Computed values

Task: estimate the r²SCAN result for Cl substituting for Al at the Σ3 (111)[1-10] symmetric tilt grain boundary in RhAl with the CsCl structure (one impurity atom per 0.61 nm²) (remark: not checked against measurements).
Answer: segregation energy from a substitutional site in bulk RhAl (negative if bound) (most stable site) -1.69 eV

Q: What does r²SCAN give for the RhAl(110)/O-terminated α-quartz SiO2(0001) coincidence interface with S substituted on Al sites (substituting on the most compressed Al site, one solute atom per 1.25 nm², matched at 10:6 surface cells, rotated by 0°, SiO2 strained by 0.9% and -1.1%) (remark: not checked against measurements; an idealized interface, with no sites tried inside the SiO2; the partner has distorted; a lower structure may exist; the solute relaxes over 1 Å off that site)?
A: The segregation energy from a substitutional site in bulk RhAl (negative if bound) is -0.59 eV.